Ta2Ti3N5 (space group P-6m2), with the lattice vectors of Ta2W3N5; HSE06; calculated energy band gap 0.00 eV
Zr2Cu3Si (space group R-3m); r²SCAN; ⟨ρλ⟩ (orientational average) 15.25 10⁻¹⁶ Ω m²; ab-plane ρ × λ 16.13 10⁻¹⁶ Ω m²; ρ_0λ along c 13.76 10⁻¹⁶ Ω m²
Sc4SiO8 (space group C2/m); SevenNet-l3i5 (machine-learned potential); formation energy from the elements -3.20 eV atom⁻¹
ordered Cd0.25Zn0.75S (space group Amm2); GGA-PBEsol (remark: without LO-TO splitting); highest-frequency Γ mode without LO–TO splitting 347 cm^-1